Simulation summary

Q: What does DFT-r2SCAN give for Cu8Zn2Ge [C2/m, No. 12] (remark: metallic, and in good metals electrons carry most of the heat)?
A: The bulk-to-shear modulus ratio is 3.16, the longitudinal acoustic velocity is 4.84 km/s, the transverse speed of sound is 2.28 km/s, the Debye velocity is 2.57 km/s, the Debye temperature is 333 K and the minimum lattice thermal conductivity is 0.99 W/m·K.

Task: estimate the DFT-r2SCAN result for CeAl [Cmcm, No. 63].
Answer: mean Ce Bader volume 24.8 Å^3 and mean Al Bader volume 25.2 Å^3